At the rVV10 level, TiCoGe (space group P-62m) (+3.6% biaxial strain in the (0001) plane) shows a near-EF spin polarization of 3.96 %, a maximum atom-resolved spin moment of 0.543 μB, a total energy per atom referenced to zero strain of 15.57 meV/atom and a direction-averaged in-plane stress σip (positive for tension) of 4.615 GPa. According to TPSS, CsCl-type TiAl has a mean atomic volume of 15.9 Å^3/atom. At the DFT (PBEsol) level, ordered Mg₀.₂₅Hg₀.₅Zn₀.₂₅Te (space group P4̄m2, No. 115) (remark: without LO-TO splitting) shows a maximum zone-center phonon frequency (no LO-TO splitting) of 269 1/cm. According to hybrid DFT (HSE06), RbCeS₂ (space group R3̄m, No. 166) has a maximum atom-resolved spin moment of 0.983 μB. At the DFT (r2SCAN) level, Ti3Au2 (space group I4/mmm) shows a formation energy from the elements of -0.34 eV per atom. At the rMS-RPBEl level, Sc2ZnIn (space group P4/mmm) (+6.75% shear strain between [100] and [001]) shows a calculated E_gap of 0.00 eV. At the hybrid DFT (HSE06) level, Mg₃Hg₃Se₂S₄ (space group Cm, No. 8) (on the lattice of Cd3Hg3Se2S4) shows a softest optical mode frequency at q = 0 (negative if unstable) of 29.52 1/cm. At the DFT (PBEsol) level, NiCu₂ (space group Cmcm, No. 63) (on the lattice of TiCu2) shows a highest phonon frequency at q = 0 for the cell used in the calculation of 178.3 1/cm. According to hybrid DFT (HSE06), CuAu-ordered Ga₀.₅Al₀.₅N (at 3 GPa) has a calculated minimum direct energy gap of 4.295 eV. According to PET-OMat-S (machine-learned potential), NaLuO₂ (space group I4₁/amd, No. 141) has a mean atomic volume of 12.9 Å^3/atom. At the r2SCAN+D3(BJ) level, CsAuCaTe2 (space group Cmme) shows a calculated minimum direct energy gap of 2.278 eV. At the HLE17 level, LaYV2O8 (space group I-4m2) shows an electron band mass of 1.88 mₑ.